Calculated properties

Au₄Ca₅Pd, slab model of the (110) surface, ca. 8 Å thick, outermost gold exchanged for silver | HSEsol | workfunction: 3.01 eV
IrMgP (010) surface (space group P2₁/c), d_slab = 10.3 Å | r2SCAN | surface energy per unit area: 1.47 J m⁻²